compound; symmetry; method; result
Sc₂AuAl₃; R-3m, No. 166; r²SCAN; "average Bader volume of Sc 12.5 Å^3; average Bader volume of Au 32.0 Å^3; average Bader volume of Al 16.8 Å^3"
Mn₁₃FeSi₂O₂₂; P-3m1, No. 164; r2SCAN+U; "electric field gradient V_zz at Fe 3.37 ×10²¹ V/m²; EFG asymmetry (Fe) 0.00; electric field gradient V_zz at Si -0.69 ×10²¹ V/m²; EFG asymmetry (Si) 0.00"